{"formula": "Zn7O6S", "sg": "P63", "case": "temperature: 300", "xc": "HSE06", "average lattice thermal conductivity without isotope scattering at 300 K from the Boltzmann transport equation using HSE06 [W/m·K]": 20.14, "Γ_4ph/Γ_total of heat-carrying modes (300 K, BTE, HSE06) [%]": 7.9, "thermal-conductivity-weighted median phonon mean free path at 300 K from HSE06 BTE calculations [nm]": 263.9}